Computed values

crystal; space group; case; method; remark; atomic volume [Å^3/atom]
Cl1 H1 In1; I4/mmm, No. 139; at a pressure of 4 GPa; LDA; -; 17.9
Sr3PbS4; Pmmm; -; r2SCAN; -; 27.4
Ba1 Cu2 Ge1 Se4; I222, No. 23; -; r2SCAN+rVV10; -; 25.3
Ag1 Ga2 Zr1; P4/mmm, No. 123; -; LAK; -; 18.5
C1 Si1 Sn2; C2, No. 5; -; PET-MAD-S 1.6 (machine-learned potential); -; 20.3
Ir1 La1 P1; I41md, No. 109; -; HSE06; -; 20.4
Ca1 Sb4 Sr1; P-1, No. 2; -; HISS; doubtful: it relaxed to a cell whose proportions differ from the given one's by over 8%; 31.0
Cu1 Mg2 Sc1; I4/mmm, No. 139; -; PBEsol; -; 19.2
Cd3 Hg1 Mn2 Te6; P3m1, No. 156; -; PBEsol; not the ground state; 32.9
In3 N7 Sc4; R3m, No. 160; ε_[0001] = -3%, uniaxial; PET-OMat-S+D3(BJ) (machine-learned potential); -; 11.6
Al3 As4 In2 P1; I-4m2, No. 119; at a pressure of 2 GPa; r2SCAN; -; 23.8
Fe4 Hf1 Ti1; F-43m, No. 216; -; SevenNet-0 (machine-learned potential); -; 13.7